The initial uptake of MoCl5 after the inhibitor butanethiol (100 Pa; a full layer wherever it stays) on native molybdenum oxide, modeled as amorphous MoO₃ with 4.1 OH groups per nm², compared with amorphous SiO₂ with 4.1 OH groups per nm² (precursor partial pressure 10 Pa) was studied in transition-state theory on rev-vdW-DF2//r2SCAN+rVV10 (no better than guessing on published processes) (remark: this method missed its lab check on sticking probabilities; first steps on ideal surfaces, not a film's selectivity; one patch of a glass that a learned potential made; the limits are for a further step that takes 1 s or no time; the slab has a lower form; this approach missed its lab check on selectivity; uptake on SiO2 may be too low; uptake on oxidised Mo is rough), where its lower limit of log10 of the uptake rate on oxidised Mo over that on SiO2 (250 °C) equals -1.5, its lower limit of log10 of the uptake rate on oxidised Mo over that on SiO2 (400 °C) equals -10.3, its upper limit of log10 of the uptake rate on oxidised Mo over that on SiO2 (250 °C) equals 1.9 and its upper limit of log10 of the uptake rate on oxidised Mo over that on SiO2 (400 °C) equals 2.3.